Computed values

Q: What does PET-OMat-S (machine-learned potential) give for CaZnP (C2/m)?
A: The heat of formation is -0.8 eV per atom.

Q: What does PBEsol give for Hf₂MoAg (P4/mmm)?
A: The atomic volume is 18 Å^3/atom.

Q: What does HSE06 give for ordered Zn₂Sn₀.₅Ge₀.₅O₄ (F-43m)?
A: The calculated smallest direct gap is 2.879 eV.

Experimentally, unstrained Ta (Im-3m) has a resistivity of 13.5 μΩ cm (bulk).
Q: What does r2SCAN give for Ta (Im-3m) (-1.2% uniaxial strain along [111])?
A: The intrinsic resistivity at 300 K is 14 μΩ cm.

Q: What does optB88-vdW give for Ti5Ta (P-62m)?
A: The near-Fermi-level density of states (DOS, window half-width ≈ 0.2 eV) is 1.494 states/eV per atom.

Task: estimate the HSE06 result for K₂LiAgThO₄ (Cm).
Answer: calculated bandgap 3.8 eV

Q: What does r2SCAN+D4 give for Te₅Se₃O₁₆ (Pm) (remark: doubtful: the cell and its end members may not have kept one structure)?
A: The alloy formation enthalpy from the P42/mbc parent compounds SeO₂ and TeO₂ is -6.107 meV/atom.

Task: estimate the PBEsol result for Pb₄CdSe₂Te₃ (R3m).
Answer: Debye temperature derived from elastic moduli 174.0 K

Task: estimate the r2SCAN result for ordered In₀.₅Ga₀.₅As₀.₇₅Sb₀.₂₅ (P3m1) (ε_[1-100] = +0.8%, uniaxial).
Answer: strain energy 0.338 meV/atom and longitudinal stress in uniaxial tension (+) or compression (−) 0.577 GPa

Task: estimate the PBEsol result for MnAlH6 (R-3).
Answer: net magnetization 0.3 μB/atom

Q: What does HSE06 give for ordered Ta₀.₂₅Nb₀.₇₅As₀.₂₅P₀.₇₅ (Pmm2)?
A: The near-Fermi-level density of states (DOS, window half-width ≈ 0.2 eV) is 0.080 states/eV per atom.

Q: What does r2SCAN give for NiAs-type NbS (P6₃/mmc)?
A: The softest optical mode frequency at q = 0 (negative if unstable) is 146.3 cm-1.